{"compound": "BaPdSc2O6", "space_group": "P312", "method": "DFT-r2SCAN", "total magnetic moment per atom [μB/atom]": 0.0}
{"compound": "MnW4Si2", "space_group": "C2, monoclinic", "method": "DFT-r2SCAN", "total magnetic moment per atom [μB/atom]": 0.0}
{"compound": "Mn3Ni2MgO8", "space_group": "Imm2, orthorhombic", "method": "r²SCAN+U", "total magnetic moment per atom [μB/atom]": 0.5}
{"compound": "AlGa2Mn", "space_group": "P-1, triclinic", "method": "DFT-r2SCAN", "total magnetic moment per atom [μB/atom]": 0.0}
{"compound": "Mg2O", "space_group": "R-3m, rhombohedral", "method": "DFT-r2SCAN", "total magnetic moment per atom [μB/atom]": 0.0}
{"compound": "Ti7Si3", "space_group": "Im-3m, cubic", "method": "DFT-r2SCAN", "total magnetic moment per atom [μB/atom]": 0.3}
{"compound": "Bi2NaSbO6", "space_group": "Pbcn, orthorhombic", "method": "r²SCAN+rVV10", "total magnetic moment per atom [μB/atom]": 0.0}
{"compound": "Sc4AlN5", "space_group": "Pmn21", "method": "DFT-r2SCAN", "total magnetic moment per atom [μB/atom]": 0.0}
{"compound": "Ca2Cu5N3", "space_group": "Pmm2", "method": "DFT-r2SCAN", "total magnetic moment per atom [μB/atom]": 0.0}
{"compound": "AlN2O6F", "space_group": "Cmcm, orthorhombic", "method": "r²SCAN+rVV10", "total magnetic moment per atom [μB/atom]": 0.0}
{"compound": "RbLiCl2", "space_group": "Cmcm", "method": "r²SCAN0", "total magnetic moment per atom [μB/atom]": 0.0}
{"compound": "Cu2SiO5", "space_group": "P21", "method": "DFT-r2SCAN", "total magnetic moment per atom [μB/atom]": 0.0}
{"compound": "CuAt", "space_group": "F-43m, cubic", "method": "DFT-r2SCAN", "total magnetic moment per atom [μB/atom]": 0.0}
{"compound": "Al4Co2Mn", "space_group": "R-3m, rhombohedral", "method": "DFT-r2SCAN", "total magnetic moment per atom [μB/atom]": 0.0}
{"compound": "SnTa", "space_group": "Pmma, orthorhombic", "method": "DFT-r2SCAN", "total magnetic moment per atom [μB/atom]": 0.0}
{"compound": "Ta2NiC2", "space_group": "I4/mmm", "method": "DFT-r2SCAN", "total magnetic moment per atom [μB/atom]": 0.0}
{"compound": "Sc2Br3", "space_group": "C2/m, monoclinic", "method": "r²SCAN+rVV10", "total magnetic moment per atom [μB/atom]": 0.0}
{"compound": "Co2Sb2O5", "space_group": "P2_1/c, monoclinic", "method": "r²SCAN+U+rVV10", "total magnetic moment per atom [μB/atom]": 0.0}
{"compound": "La2GeTe4", "space_group": "C2/m, monoclinic", "method": "r²SCAN+rVV10", "total magnetic moment per atom [μB/atom]": 0.0}
{"compound": "Fr2Te", "space_group": "Pnma", "method": "r²SCAN+rVV10", "total magnetic moment per atom [μB/atom]": 0.0}
{"compound": "CoGeS4", "space_group": "P2", "method": "r²SCAN+rVV10", "total magnetic moment per atom [μB/atom]": 0.0}
{"compound": "VSn2O4F", "space_group": "Pbca, orthorhombic", "method": "r²SCAN+rVV10", "remark": "the magnetic order is undecided", "total magnetic moment per atom [μB/atom]": 0.0}
{"compound": "Cu2Be", "space_group": "Fm-3m", "method": "DFT-r2SCAN", "total magnetic moment per atom [μB/atom]": 0.0}
{"compound": "NaLiBeS2", "space_group": "P3m1", "method": "r²SCAN+rVV10", "total magnetic moment per atom [μB/atom]": 0.0}